Compound & Symmetry & System & Theory & Remark & Result \\
\hline
Ni$_4$RhTa & F-43m, no. 216 & - & DFT-PBEsol & - & density of states within about 0.2 eV of the Fermi level 1.117 states/eV per atom; shear modulus (Hill average) 125.3 GPa; Young's modulus (Hill average) 324.3 GPa; elastic constant C11 424.1 GPa; elastic constant C12 182.2 GPa; elastic constant C44 128.3 GPa \\
SnRhTa$_4$ & I422, no. 97 & - & DFT-HSE06 & - & density of states within about 0.2 eV of the Fermi level 0.660 states/eV per atom; elastic constant C11 207.6 GPa; elastic constant C12 281.2 GPa; elastic constant C13 149.8 GPa; elastic constant C33 348.2 GPa; elastic constant C44 2.56 GPa \\
U$_3$Si & I4/mcm, no. 140 & (100)-plane biaxial strain: +2.4% & rMS-RPBEl & - & density of states within about 0.2 eV of the Fermi level 2.304 states/eV per atom \\
CuFe$_4$Hf$_5$ & P4/mmm, no. 123 & - & LDA (VWN) & - & density of states within about 0.2 eV of the Fermi level 0.512 states/eV per atom \\
ordered Hf$_{2.5}$Zr$_{0.5}$GaO & Amm2, no. 38 & - & TM & - & density of states within about 0.2 eV of the Fermi level 0.500 states/eV per atom \\
La2Rh4FeAs3 & P-4m2 & - & DFT-PBEsol & - & density of states within about 0.2 eV of the Fermi level 0.576 states/eV per atom \\
Mg5Zr4 & I4/mmm & +2% biaxial strain in the (110) plane & DFT-r2SCAN & - & density of states within about 0.2 eV of the Fermi level 0.623 states/eV per atom; energy relative to the unstrained cell 4.727 meV/atom; mean in-plane stress, positive in tension 1.604 GPa \\
Fe$_4$PdCo$_2$ & I4mm, no. 107 & (110)-plane biaxial strain: +0.8% & DFT-HSE06 & - & density of states within about 0.2 eV of the Fermi level 0.312 states/eV per atom; spin polarisation near the Fermi level -33.64 %; largest spin moment on one atom 3.354 μB \\
RuLaC$_2$ & Amm2, no. 38 & - & DFT-r2SCAN & - & density of states within about 0.2 eV of the Fermi level 0.388 states/eV per atom; mean Fermi velocity 3.956 10⁵ m/s; energy relative to the Cmcm structure 16.94 meV/atom \\
tetragonal Mo$_2$N & - & - & DFT (LDA) & - & density of states within about 0.2 eV of the Fermi level 0.711 states/eV per atom \\
Y$_4$N$_3$ & R-3m, no. 166 & under 16 GPa pressure & DFT-r2SCAN & doubtful: the average over energy may be far from the value at the Fermi level itself, and can even change the other way & density of states within about 0.2 eV of the Fermi level 0.229 states/eV per atom \\
VC & Cmcm, no. 63 & lattice fixed to that of VB & DFT-r2SCAN & - & density of states within about 0.2 eV of the Fermi level 0.714 states/eV per atom; mean Fermi velocity 3.977 10⁵ m/s \\
ordered Hf$_{0.25}$Ti$_{0.75}$C & Pmmm, no. 47 & - & WC & - & density of states within about 0.2 eV of the Fermi level 0.287 states/eV per atom \\
alpha-WC & - & +1.5% biaxial strain in (11-20), no Poisson relaxation & HSEsol & - & density of states within about 0.2 eV of the Fermi level 0.085 states/eV per atom; energy relative to the unstrained cell 15.66 meV/atom; mean in-plane stress, positive in tension 15.97 GPa \\
InPtSi & P4/nmm, no. 129 & under uniaxial strain of +1.5% in the [110] direction & DFT-HSE06 & - & density of states within about 0.2 eV of the Fermi level 0.261 states/eV per atom \\
V3Pt4 & I4/mmm & - & DFT-r2SCAN & - & density of states within about 0.2 eV of the Fermi level 0.880 states/eV per atom \\